Calculated properties

At the r²SCAN+D3(BJ) level, monoclinic SbAlCl₆ (space group C2/m) shows an average volume per atom of 29.3 A^3/atom.